Computed values

| Compound | Space group | Theory | Result |
|---|---|---|---|
| Ti3Ni2Zn3 | P-62m, hexagonal | r2SCAN meta-GGA | mean atomic volume 14.3 Å^3/atom |
| Ru2Rh3Pt | Cmcm, orthorhombic | r2SCAN meta-GGA | mean Ru Bader volume 13.3 Å³; mean Rh Bader volume 13.7 Å³; mean Pt Bader volume 15.8 Å³ |
| HfPt2Ag | I4/mmm, tetragonal | r2SCAN meta-GGA | per-atom electron population of the occupied Hf(5d) states 3.0; centroid of the occupied Hf 5d PDOS (EF = 0) -3.42 eV; per-atom electron population of the occupied Pt(5d) states 9.0; centroid of the occupied Pt 5d PDOS (EF = 0) -3.62 eV; per-atom electron population of the occupied Ag(4d) states 9.7; centroid of the occupied Ag 4d PDOS (EF = 0) -5.42 eV |
| Ca2BiSbO6 | R3 | r2SCAN meta-GGA | single-crystal elastic constant C11 226 GPa; single-crystal elastic constant C12 111 GPa; single-crystal elastic constant C13 87.0 GPa; single-crystal elastic constant C33 133 GPa; single-crystal elastic constant C44 58.6 GPa; single-crystal elastic constant C14 1.2 GPa |